Calculated properties

* Si•(Si₂Ge) dangling bond near the SiO₂/Si₀.₅Ge₀.₅(001) interface with the Si₀.₅Ge₀.₅ held to the Si in-plane lattice, 0.8 Å into the Si0.5Ge0.5 from interface 2, total charge +1, reaction: Si-H + H in a bond of the channel → bare Si + H2: r2SCAN + harmonic transition-state theory (remark: one path at one site in one model; the reactants have a lower arrangement; only H's modes are counted; no tunnelling; the same calculation in HSE06 missed its lab check) k_H/k_D for the forward reaction at 125 °C 2.0, k_H/k_D for the forward reaction at 400 °C 1.7